Computed values

[HISS] HfTaCN [#166]: computed VBM–CBM gap = 0.00 eV
[HSE12s+SOC] PtAg3(100) surface [#139], thickness t = 4.0 Å: computed VBM–CBM gap = 0.00 eV